Simulation summary

anti-Ruddlesden–Popper Ca$_4$As$_2$O | r²SCAN | calculated bandgap energy 1.58 eV
Ta$_2$CN (space group Cmc2$_1$, orthorhombic) | HISS | calculated bandgap energy 0.00 eV